- free-standing HfO₂ slab (parent phase: tetragonal P42/nmc, orientation: (112), cation layers: 8), indices referred to a 3.6 × 3.6 × 5.2 Å cell, 1 O adsorbed as peroxide per 36 Å² surface cell on each side: r²SCAN+rVV10 (remark: not checked against measurements) average Bader charge per cation in cation layer 1 from each surface, both sides averaged 2.61 e, average Bader charge per cation in cation layer 2 from each surface, both sides averaged 2.64 e, average Bader charge per cation in cation layer 3 from each surface, both sides averaged 2.69 e, average Bader charge per cation in cation layer 4 from each surface, both sides averaged 2.67 e
- gaseous Cr(CO)4(NMe3), name: tetracarbonyl(trimethylamine)chromium: ωB97M-V//ωB97X-D3(BJ) Cr 3d character of the orbital vacated on vertical ionization 68 %, O 2p character of the orbital vacated on vertical ionization 16 %, C 2p character of the orbital vacated on vertical ionization 12 %, r.m.s. radius of the orbital that loses an electron on vertical ionisation 1.6 Å
- CH₃CH₂OH on Ru(0001) with 2.9 TMM nm⁻² preadsorbed, 1.02 nm² cell, tmm: trimethylenemethane: r²SCAN+rVV10//rev-vdW-DF2 (remark: the same calculation in rev-vdW-DF2 missed its lab check on clean surfaces) adsorption energy ΔE_ads (exothermic negative) -0.37 eV
- gaseous PtHMe3, name: hydridotrimethylplatinum: G0W0@ωB97X-D3(BJ)//ωB97X-D3(BJ) (remark: not checked against measurements) E_B of occupied level 1 (numbered from the HOMO, degenerate levels grouped) 8.4 eV, E_B of occupied level 2 (numbered from the HOMO, degenerate levels grouped) 10.0 eV, E_B of occupied level 3 (numbered from the HOMO, degenerate levels grouped) 10.2 eV, E_B of occupied level 4 (numbered from the HOMO, degenerate levels grouped) 12.3 eV, E_B of occupied level 5 (numbered from the HOMO, degenerate levels grouped) 12.9 eV, E_B of occupied level 6 (numbered from the HOMO, degenerate levels grouped) 12.9 eV
- α-cristobalite SiO2(101) with 4.9 single silanols per nm², reaction O-SiH2Me* + H2O → O-SiHMe(OH)* + H2 (co-reactant's ligand exchange; following O-H* + SiH3Me → O-SiH2Me* + H2; the grafted Si is bonded to one O of the surface), 1.63 nm² cell: HSE06-D3(BJ)//r²SCAN+rVV10 slab LUMO energy relative to vacuum after the reaction step (any gaseous product removed) -1.24 eV
- orthorhombic PbZrO₃ (Pbam, #55), cobalt at the lead position (Co_{Pb}), at the 4g position with 4 O nearest neighbors at 2.50 Å on average: G₀W₀@r²SCAN + r²SCAN relaxation energies (remark: less sure for a partly filled d or f shell; a charge may not be stable; the host's gap is unsure; not converged with the cell's size; not checked against measurements) (-2/-3) charge transition level above the VBM 3.50 eV
- Zr (P63/mmc), Mo on Zr's site at the I2 stacking fault on (0001): r2SCAN (remark: this method missed its lab check; a lower structure may be missing) Δγ per 1% of sites (dilute random solution estimate) -11.1 mJ/m²
- hydroxylated m-ZrO₂(1̄11) (4.5 bridging OH nm⁻²), reaction O-Ti(NMe2)3* + H2O → O-Ti(NMe2)2(OH)* + HNMe2 (co-reactant's ligand exchange; following O-H* + Ti(NMe2)4 → O-Ti(NMe2)3* + HNMe2; the grafted Ti is bonded to two O of the surface), 1.33 nm² supercell: r²SCAN+rVV10 (remark: not checked against measurements; includes a rearrangement after desorption) E_des of the gas-phase product -0.09 eV
- Ta_i in amorphous Ir₄₅Ta₅₅, initially placed in the largest voids and relaxed, averaged over sites: r2SCAN (remark: not checked against measurements; a learned potential made the glass) insertion energy relative to bulk Ta 0.51 eV
- 2H-phase MoTe₂ (P63/mmc) with 6.25% substitution of O for Te (dopant density 1.6×10²¹ cm⁻³), layered bulk, neutral dopants in a periodic supercell, undoped r2SCAN+rVV10 lattice parameters, without SOC: TASK on r²SCAN+rVV10 geometries (remark: not checked against measurements) calculated mean energy of the in-gap impurity band above the valence band maximum 0.61 eV, calculated lower edge of the in-gap impurity band relative to the VBM 0.29 eV, calculated upper limit of the impurity-induced band of gap states above the valence band maximum (VBM) 0.78 eV, in-gap impurity band (IB) occupancy 0.0 %, degree of localisation on O of the impurity band in the gap 0.0 %, projection of the in-gap impurity band onto the atoms adjacent to O 76 %
- interstitial-type H defect near the boundary of non-crystalline La₂O₃ on non-crystalline SiO₂, 3.5 Å from interface 2 in a-SiO₂, bonded to 1 O for q = +1 and to 1 Si for q = -1: HSE06 (remark: one site in one model; not converged with the cell's size; its depth differs with its charge; this method missed its lab check) Hubbard U of the defect level, U_eff, with q = 0 as the middle charge state -4.28 eV
- adsorbate-free Rh(111) surface, ordered monolayer of the thiol C11H24OS (R-SH → RS* + ½ H2, R = 11-hydroxyundecyl), 4.6 molecules/nm², 2 per cell: rev-vdW-DF2 (remark: this kind of calculation missed its lab check; such tilts were far too large) mean tilt angle θ of the tails relative to the surface normal 38.5 deg
- the aqueous oxidation of the Si-Si bond of SiH3-SiH3 (a cluster model of silicon) by H2O2, 1 further explicit water, etchant at 1 mol/L, one-step oxidation: r²SCAN-D4/SMD//B3LYP-D4 (remark: this method missed its lab check) ΔG‡ at 25 °C (maximum rise in G from the reactants or any prior minimum) 113.5 kJ/mol, log10 of the Eyring rate constant per bond (s⁻¹) at 25 °C and 1 M etchant -7.1
- sinoite (Si₂N₂O), fluorine at the oxygen position (F_{O}), total magnetic moment 1 μB for q = 0 and 0 μB for q = -1, metastable configuration at q = -1: HISS + one-dimensional multiphonon theory with HSE06 coupling (remark: one charge is never the lowest (negative U); such values missed their lab check badly, and real capture can be far faster) direct multiphonon electron capture cross-section at room temperature, charge state 0 7.4e-15 cm²
- amorphous ternary oxide containing gallium and zinc in a mole ratio of 2 to 1, Ga atom (bonded to 4 O; 3.03 Å from the defect) at interstitial H (charge -1; as a hydroxyl; nearest metals Ga at 2.4 Å, Zn at 2.4 Å, Zn at 2.5 Å, Ga at 3.0 Å and Ga at 3.4 Å): r2SCAN (remark: such values missed their lab check; a learned potential made the glass; metals trap two of the electrons; includes a lasting rearrangement of the glass) ⁷¹Ga quadrupolar coupling constant C_Q -10.0 MHz, η_Q 0.66
- adsorbate-free Ni(111) surface, ordered monolayer of the amine C12H27N (R-NH2 → RNH2*, R = dodecyl), 5.5 molecules/nm², 2 per cell: rev-vdW-DF2 (remark: this kind of calculation missed its lab check; such changes were mostly too negative) work-function modification Δϕ due to the coating -3.43 eV
- a-In–Ga–Zn–O with cation ratio In:Ga:Zn = 2:3:1, O atom (neighbours Ga at 1.81 Å (which has 4 O), Ga at 1.86 Å (4 O), In at 2.12 Å (6 O); 2.06 Å from the defect) at an O vacancy (charge +2; the missing O was bonded to 1 In and 2 Ga; nearest metals Ga at 2.3 Å, Ga at 2.4 Å, In at 2.6 Å, Zn at 2.8 Å and Ga at 3.1 Å): r²SCAN with half a core hole (remark: such values missed their lab check; a learned potential made the glass; includes a lasting rearrangement of the glass) defect-induced shift of the same atom's O K-edge onset 0.24 eV, O K-edge XAS spectral centroid relative to that of the same atom in the absence of the defect -0.18 eV
- 4H-SiC (P6₃mc, #186), magnesium at the silicon position adjacent to phosphorus at the carbon position (Mg_{Si}–P_{C}), 4H polytype, charge -1, on the C site with 4 Si at 1.89 Å and the Si site with 4 C at 1.88 to 1.89 Å, atom: Mg with 4 C at 2.04 to 2.58 Å and 1 P at 2.32 Å, part of the defect: PBEsol ΔSCF on r²SCAN geometries (remark: such values missed their lab check, which had only other elements; the frozen core may make Mg's shifts 10 to 20% too large) Mg 2p XPS chemical shift vs. Mg on the Si site (q = -2) 0.51 eV
- crystalline CuI (F-43m), etch reaction CuI(s) + PMe3(g) → CuI(PMe3)(g): ωB97M-V//r²SCAN+rVV10 (remark: only r2SCAN+rVV10 has a lab check's verdict) overall reaction energy per removed atom 0.38 eV
- dissociation of adsorbed NiCl₂ into adsorbed NiCl and adsorbed Cl on the Si-terminated (111) surface of NiSi₂ precovered with 8.7 Cl per nm², surface cell area 1.15 nm²: optB88-vdW//rev-vdW-DF2 (remark: the same calculation in rev-vdW-DF2 missed its lab check on clean surfaces' barriers; the surface itself rearranges; the saddle has no imaginary mode on a rigid slab) barrier height from the adsorbed reactant to the transition state 0.55 eV
- cubic GaP (F4̄3m, #216), Li interstitial at the Ga core of the perfect 60° dislocation, Burgers vector 1/2⟨110⟩, line along ⟨110⟩, glide plane (111), core structure: glide set, with a 5/7 ring and a single period, one defect per 15.4 Å of line: HSE06 on r²SCAN geometries (remark: the same calculation in r2SCAN missed its lab check in Si; the core shifts or is rebuilt, so it depends on the defects' spacing; includes the potential of a charged line, which depends on the cell) E_b to the dislocation (E_b > 0 attractive), E_F − E_VBM = 0.28 eV -0.01 eV, E_b to the dislocation (E_b > 0 attractive), E_F − E_VBM = 1.51 eV 0.86 eV
- bilayer of GaSe-type GaInS2 (S-In-Ga-S from the bottom) on SnSe2 in AbC BaaB stacking, stacking order: bottom → top, anions: uppercase, in-plane lattices: strained to match: HSE06 on r²SCAN+rVV10 geometries (remark: not checked against measurements) calculated band gap 1.37 eV
- Mo(NH₂)(PF₃)₄* dissociation to Mo(NH₂)(PF₃)₃* + PF₃* on β-Mo₂N(001) (Mo/N termination): optB88-vdW//rev-vdW-DF2 (remark: the same calculation in rev-vdW-DF2 missed its lab check; only an estimate, as no saddle converged) barrier height from the adsorbed reactant to the transition state 0.08 eV
- InMe3 adsorbed on GaN(0001), with three Cl for every four top Ga atoms, coverage 0.95 per nm², intact: RPBE-D3//r²SCAN+rVV10 (remark: not checked against measurements; partly dissociated, with a bond stretched by over 18%; the slab has an unscreened polarization field; a bond of the surface opens) adsorbate binding energy E_b (more negative = stronger binding) -0.93 eV